Formula & Symmetry & System & Functional & Remark & Surface energy [J/m^2] \\
\hline
TaNbGe (001) surface & No. 62 & 8.4 Å film & HSE & doubtful: it includes the strain energy of another functional's geometry & 2.45 \\